First-principles data

## KTe₃O₆F (#148), (0001) slab, K termination above 3 O, from the bulk band edges
HSE results
ionization energy: 5.53 eV

## Na2ZnCl4 (Pnma), (010) surface, ending in half a plane of Na over Cl, from the bulk band edges
r²SCAN results
ionization energy: 7.53 eV

## In₃GaN₄ (#8), (001) slab, a half-occupied layer of In termination above In and N, from the bulk band edges
HSE results
ionization energy: 4.88 eV

## monoclinic Bi₂Te₂O₅(TeO₃)₂, (001) slab, O termination above a half-occupied layer of Te₄O₂ and O, from the bulk band edges
r²SCAN results
ionization energy: 5.53 eV